DFT results

compound; space group; method; CBM effective mass [m0]
triclinic AgSbH2F8; P-1, #2; r2SCAN+rVV10; 0.66